{"formula": "PbAgO2", "sg": "P4/mmm", "xc": "r²SCAN", "elastic Debye temperature θD [K]": 277.0}
{"formula": "InGa2BAs4", "sg": "Pm, no. 6", "xc": "MACE-MPA-0 (machine-learned potential)", "elastic Debye temperature θD [K]": 283.6}
{"formula": "In3Al3N2As4", "sg": "P3m1, no. 156", "xc": "GGA-PBEsol", "elastic Debye temperature θD [K]": 320.8}
{"formula": "VMoP2", "sg": "Pmc2_1, no. 26", "case": "superlattice period 2 + 2", "xc": "GGA-PBEsol", "elastic Debye temperature θD [K]": 639.8}